Simulation summary

a tunnelling model on r2SCAN (our DFT code, on VASP's structure) gives wide sample 9 of the contact of amorphous Ti0.50(Si,Ge)0.50 on Si0.5Ge0.5 with Ge replaced by C at plane 2, site 5 (3 Ge and 1 Si neighbours) a log10 of the contact resistivity in Ω cm² of -8.77.